formula	space group	method	calculated band gap [eV]	measured
Cu7NiCr8O32 (copper nickel chromium oxide)	P-1	r²SCAN+U	1.6	-
INi2Te4	C2	HSE06 hybrid DFT	0.0	-
Ca2Rh12Si7	P-6	r2SCAN meta-GGA	0.0	-
AsInTe3	C2/m	r2SCAN meta-GGA	0.6	-
Mg2HgTe3 (magnesium mercury telluride)	Cc	DD-r²SCANH with spin-orbit coupling	2.2	-
Ag4Sn3Se8 (silver tin selenide)	R-3m	HSE06 hybrid DFT	0.0	-
monoclinic aluminium niobate	-	G0W0 with spin-orbit coupling	5.9	-
potassium thioantimonite	P2_13	r²SCAN+rVV10	3.0	-
SrZn2As2 (strontium zinc arsenide)	P-3m1	G0W0 with spin-orbit coupling	1.2	-
silver sulphide	Cmcm	an optimally tuned hybrid with spin-orbit coupling	1.7	Ag2S (α, monoclinic): band gap = 1.0 eV (298 K, approximate value)
AsO4P	Pnma	HSE06 hybrid DFT	6.5	-
AsGe3Te6	P2_1/m	HSE06 hybrid DFT	0.0	-